Simulation summary

According to PBEsol on HSE06 geometries, P on N's site in wurtzite GaN (P63mc) (charge +1, spin 1/2, about C1 symmetry, nucleus: Ga with 3 N at 1.93 Å and 1 P at 2.23 Å, 2.23 Å from the atom with the most spin) has a nuclear quadrupole coupling constant (NQCC) of gallium-69 of 9.37 MHz and a Voronoi spin population of the atom of 0.001 electrons.